gaseous Cr(CO)6⁺, doublet, cation of: hexacarbonylchromium by ωB97X-D3(BJ) -> E$_{ZPE}$ 1.343 eV
gaseous GeH2FCl, name: chlorofluorogermane by ωB97X-D3(BJ) -> E$_{ZPE}$ 0.543 eV, lowest harmonic frequency 198 cm-1, highest vibrational frequency in the harmonic approximation 2250 cm-1
gaseous SnCl3(NSi2H6)⁺, doublet, cation of: trichloro(disilylamido)tin by ωB97X-D3(BJ) (remark: the ion is at best metastable) -> E$_{ZPE}$ 1.629 eV
gaseous C2H5F⁺, doublet, cation of: fluoroethane by ωB97X-D3(BJ) -> E$_{ZPE}$ 1.740 eV, lowest harmonic frequency 196 cm-1, highest vibrational frequency in the harmonic approximation 3256 cm-1
gaseous Zr(NEt2)⁻, triplet, anion of: (diethylamido)zirconium by ωB97X-D3(BJ) -> E$_{ZPE}$ 3.738 eV
gaseous As(OH)2⁺, singlet, cation of: dihydroxoarsenic by ωB97X-D3(BJ) -> E$_{ZPE}$ 0.769 eV, lowest harmonic frequency 313 cm-1, highest vibrational frequency in the harmonic approximation 3766 cm-1
gaseous Mo(CO)4(PH3)⁻, doublet, anion of: tetracarbonyl(phosphine)molybdenum by ωB97X-D3(BJ) -> E$_{ZPE}$ 1.632 eV
gaseous GeMe2F2⁻, doublet, anion of: difluorodimethylgermane by ωB97X-D3(BJ) (remark: the ion is at best metastable) -> E$_{ZPE}$ 2.055 eV
gaseous SiMe3(OAc)⁻, doublet, anion of: (acetato)trimethylsilane by ωB97X-D3(BJ) (remark: the ion is at best metastable) -> E$_{ZPE}$ 4.372 eV
gaseous ZnMe(OEt)⁻, doublet, anion of: ethoxo(methyl)zinc by ωB97X-D3(BJ) (remark: the ion is at best metastable) -> E$_{ZPE}$ 2.805 eV
gaseous Ta(NtBu)H2, name: (tert-butylimido)dihydridotantalum by ωB97X-D3(BJ) -> E$_{ZPE}$ 3.784 eV
gaseous MnBr⁻, sextet, anion of: manganese monobromide by ωB97X-D3(BJ) -> E$_{ZPE}$ 0.009 eV, ω$_{e}$ 144 cm-1
gaseous TiF(NH3)⁺, triplet, cation of: amminefluorotitanium by ωB97X-D3(BJ) -> E$_{ZPE}$ 1.093 eV, highest vibrational frequency in the harmonic approximation 3554 cm-1
gaseous MgH⁺, singlet, cation of: magnesium monohydride by ωB97X-D3(BJ) -> E$_{ZPE}$ 0.110 eV, ω$_{e}$ 1777 cm-1
gaseous MoCp2F⁻, singlet, anion of: bis(cyclopentadienyl)fluoromolybdenum by ωB97X-D3(BJ) -> E$_{ZPE}$ 4.616 eV
gaseous SnS, name: tin monosulfide by ωB97X-D3(BJ) -> E$_{ZPE}$ 0.033 eV, ω$_{e}$ 535 cm-1